DFT results

Compound & Symmetry & Method & Result & expt. \\
\hline
C14 Laves phase CrBe2 & - & PBE & density 4.29 g/cm³; energy above competing phases -120 meV/atom; cohesive energy 4.09 eV/atom & density = 4.245 g/cm³ (X-ray density) \\
K2Cr2HAsO10 & P3_1, no. 144 & r2SCAN+rVV10 & density 2.90 g/cm³; energy above competing phases 14 meV/atom; cohesive energy 4.49 eV/atom & - \\
niobium(III) oxide & P4/m, no. 83 & r2SCAN & density 6.41 g/cm³; cohesive energy 6.78 eV/atom; states at Fermi level 0.28 per eV per atom & - \\
MnTaO3F & C2/m & r2SCAN+U & density 6.85 g/cm³; energy above competing phases 19 meV/atom & - \\
beryllium molybdate & I-4, no. 82 & r2SCAN & density 2.44 g/cm³; cohesive energy 5.82 eV/atom & - \\
α-cesium tin bromide & - & r2SCAN & density 4.13 g/cm³; energy above competing phases -4 meV/atom; cohesive energy 2.94 eV/atom & - \\
MgMnIr2 & Fm-3m & r2SCAN & density 13.62 g/cm³; energy above competing phases 48 meV/atom; cohesive energy 5.19 eV/atom; states at Fermi level 0.49 per eV per atom & - \\
CBTS & P3_121, no. 152 & r2SCAN & density 4.58 g/cm³; energy above competing phases -14 meV/atom; cohesive energy 4.08 eV/atom & BaCu2SnS4 (trigonal, P31): density = 4.532 g/cm³ (directly measured density) \\
B2SeS2 & Cm, no. 8 & r2SCAN+rVV10 & density 2.85 g/cm³; energy above competing phases 109 meV/atom; cohesive energy 4.57 eV/atom & - \\
β-copper(I) iodide & P-3m1, no. 164 & r2SCAN & density 5.71 g/cm³; energy above competing phases 14 meV/atom; cohesive energy 2.78 eV/atom & CuI (F-43m): cohesive energy = 2.66 eV per atom (heats of formation); CuI (phase not stated): density = 5.67 g/cm³ (cubic crystals) \\
Ba2ZnBr4F2 & Pm, no. 6 & r2SCAN & density 4.79 g/cm³; cohesive energy 3.98 eV/atom & - \\
Zr2SBr2 & R-3m & PBE & density 4.80 g/cm³; energy above competing phases 67 meV/atom; cohesive energy 5.03 eV/atom; states at Fermi level 0.33 per eV per atom & - \\
Gd-Mn-Au compound Gd2MnAu2 & Immm, no. 71 & r2SCAN & density 10.95 g/cm³; energy above competing phases 91 meV/atom; cohesive energy 4.24 eV/atom; states at Fermi level 0.75 per eV per atom & - \\
CsRbHfF6 (cesium rubidium hafnium fluoride) & Cc, no. 9 & r2SCAN & density 5.64 g/cm³; energy above competing phases 28 meV/atom; cohesive energy 5.13 eV/atom & - \\
Ba2CeTaO6 (barium cerium tantalum oxide) & C2/m, no. 12 & r2SCAN & density 7.20 g/cm³; energy above competing phases -49 meV/atom; cohesive energy 6.69 eV/atom & - \\
KTe3 (potassium telluride) & Cmcm, no. 63 & optB86b-vdW & density 4.81 g/cm³; energy above competing phases 77 meV/atom; states at Fermi level 0.45 per eV per atom & - \\
Na2PtSe2 (sodium platinum selenide) & Cmc2_1, no. 36 & vdW-DF-cx & density 5.87 g/cm³; energy above competing phases -25 meV/atom & - \\
iron orthotitanate & C2/m, no. 12 & r2SCAN+U & density 4.64 g/cm³; energy above competing phases 89 meV/atom & Fe2TiO4 (ulvöspinel, Fd-3m): density = 4.78 g/cm³ \\
Rb2CaXeO6 & Fm-3m, no. 225 & PBE & density 4.70 g/cm³; energy above competing phases 289 meV/atom; cohesive energy 3.03 eV/atom & - \\
KPdCrF6 (potassium palladium chromium fluoride) & Pmmm, no. 47 & r2SCAN+U & density 3.81 g/cm³; energy above competing phases 51 meV/atom & - \\
Hf5V2O13 (hafnium vanadium oxide) & Cm, no. 8 & PBE & density 7.28 g/cm³; energy above competing phases 96 meV/atom; cohesive energy 7.24 eV/atom; states at Fermi level 0.25 per eV per atom & - \\
Dy-Pd-Pb-Bi compound Dy2Pd4PbBi & P4/mmm, no. 123 & r2SCAN & density 12.01 g/cm³; energy above competing phases 98 meV/atom; states at Fermi level 0.41 per eV per atom & - \\
CsGaO2 (cesium gallium oxide) & Fd-3m, no. 227 & r2SCAN & density 5.24 g/cm³; cohesive energy 4.26 eV/atom & - \\
Sr2Pt3O8 (strontium platinum oxide) & C2/m, no. 12 & r2SCAN & density 8.95 g/cm³; energy above competing phases 47 meV/atom; cohesive energy 4.78 eV/atom & - \\
BaAl2Si2 (barium aluminum silicide) & I4/mmm, no. 139 & PBE & density 3.64 g/cm³; energy above competing phases 10 meV/atom; cohesive energy 3.88 eV/atom; states at Fermi level 0.21 per eV per atom & - \\
LiCr2B3 (lithium chromium boride) & P6_3/mmc, no. 194 & r2SCAN & density 5.18 g/cm³; cohesive energy 4.46 eV/atom; states at Fermi level 0.40 per eV per atom & - \\
red bronze KMo3O9 & C2/m, no. 12 & r2SCAN+rVV10 & density 4.55 g/cm³; cohesive energy 5.62 eV/atom & - \\
Tl2SnAs2S6 & P-3, no. 147 & PBE & density 4.85 g/cm³; energy above competing phases -10 meV/atom; cohesive energy 3.18 eV/atom & density = 5.24 g/cm³ (erniggliite, X-ray density) \\
Re-Os-Pd compound Re5Os3Pd4 & R3m, no. 160 & r2SCAN & density 18.33 g/cm³; cohesive energy 6.59 eV/atom; states at Fermi level 0.86 per eV per atom & - \\
dipotassium diselenide & P-62m, no. 189 & PBE & density 2.74 g/cm³; energy above competing phases -32 meV/atom; cohesive energy 2.70 eV/atom & - \\
Ba2UO2(PO4)2 & C2/m, no. 12 & r2SCAN & density 5.19 g/cm³; energy above competing phases 6 meV/atom; cohesive energy 6.08 eV/atom & - \\
half-Heusler CrNiSb & - & PBE & density 7.55 g/cm³; energy above competing phases 164 meV/atom; cohesive energy 3.87 eV/atom; states at Fermi level 0.70 per eV per atom & - \\